First-principles data

Q: What does DFT-HSE06 give for indium-vacancy-assisted migration of indium-site silicon in indium(III) oxide (bixbyite, doubly negative) (remark: In earlier runs, with structures that HSE06 relaxed itself, its barrier was 2.00 eV, so r2SCAN's may not suit this or the later methods; this method missed its lab check)?
A: The 3D migration barrier is 2.19 eV.

Task: estimate the DFT-r2SCAN result for a small electron polaron in HfScCuS4 (space group Imma) (remark: no self-trapped carrier was found).
Answer: EST 0.00 eV

Q: What does r2SCAN+rVV10 with HSE06 band edges give for a niobium-on-zirconium substitution (NbZr) in ZrOTe (space group P4/nmm)?
A: The zero-phonon line energy E_ZPL for capture of an electron by the defect with charge +1 is 1.12 eV, the relaxation energy for electron capture in charge state +1 is 0.20 eV, the average vibrational quantum for electron capture by a centre of charge +1 is 47 meV, the lower limit of the Huang-Rhys parameter for electron capture at q = +1 is 4.2, the classical barrier height Eb for radiationless electron capture at defect charge +1 is 1.07 eV and the emission maximum assuming radiative electron capture by a center of charge +1 is 0.92 eV.

Task: estimate the DFT-r2SCAN result for a random solid solution of Mg1.238Ni0.762Si (space group Fm-3m) (remark: The cell didn't keep the structure that is given, since its atoms moved up to 2.8 Å from their sites and it was strained by 13%, so its values are those of a distorted form).
Answer: formation enthalpy -0.21 eV per atom